DFT results

Within DFT-r2SCAN, BaYAgSe3 (Cmcm) is found to have an E_f of -1.82 eV per atom.
NbMoPd (P4/nmm) (biaxially strained by -1% in the (001) plane) was studied in LAK, where its density of states N(E) averaged over approximately E_F ± 0.2 eV equals 0.587 states/eV per atom.